Computed values

crystal, symmetry, system, method, result
Hf4Nb2TiC7, "Imm2, orthorhombic", -, r²SCAN, density of states within about 0.4 eV of the Fermi level 0.232 states/eV per atom
Ca3Pd2Au, "Cmmm, orthorhombic", -, r²SCAN, formation energy -0.73 eV/atom
YIr2P2(100) surface, "P4/nmm, tetragonal", 8.2 Å film, PBEsol, density of states within about 0.2 eV of the Fermi level 0.495 states/eV per atom
Hf6Zr2CN7, "Pmmm, orthorhombic", "neutral Zr vacancy (VZr) (next to 2 C and 4 N), 32-atom cell", r2SCAN+SOC, density of states within about 0.4 eV of the Fermi level 0.232 states/eV per atom
Mg2CdZnO4, I-42m, -, MACE-MPA-0 (machine-learned potential), shear modulus (Hill average) 35.35 GPa; Young's modulus (Hill average) 95.02 GPa; elastic constant C11 128.9 GPa; elastic constant C12 90.27 GPa; elastic constant C13 89.52 GPa; elastic constant C33 118.8 GPa
A-type Gd2O3(0001) surface, -, 5.8 Å film, PBEsol, magnetic moment 2.80 μB/atom
CsHSe(11-20) surface, "R3m, rhombohedral", 8.4 Å film, HSE06, ionization potential 4.93 eV
Pt4Ni3PdGe4, "I-42m, tetragonal", -, r²SCAN, density of states within about 0.4 eV of the Fermi level 0.222 states/eV per atom; energy of mixing from PtNiGe and PtPdGe in the P4/nmm structure 12.98 meV/atom
Na3LaCl6(11-20) surface, "R-3, rhombohedral", 14.0 Å film, r2SCAN+D3(BJ), calculated smallest direct gap 4.208 eV
ordered In0.25Ga0.75Se, "P2/m, monoclinic", "atomically thin sheet, 2 layers", HSE06+D3, calculated band gap 2.24 eV
AgHg2GaSe3S, Cm, -, PET-OMat-S (machine-learned potential), volume 27.2 Å³/atom
Y2NiZn, -, "(110)-oriented film, about 10 Å thick, with Lu for the outermost Y", HSE12, calculated band gap 0.00 eV
MgCuP(001) surface, "P4/nmm, tetragonal", 12.2 Å film, mTASK, ionization potential 2.27 eV
PdTl2F5, "P4/mmm, tetragonal", "neutral Pd interstitial (Pd(i)), 32-atom cell", r²SCAN, largest shift of a host atom 0.161 Å
Pb4SnSe2Te3(100) surface, "Imm2, orthorhombic", 8.9 Å film, HSE12s, calculated smallest direct gap 1.253 eV
BaMgCu2, "R-3m, rhombohedral", "Ag-for-Mg substitution (AgMg), 1 in 8", r²SCAN, density of states within about 0.4 eV of the Fermi level 0.490 states/eV per atom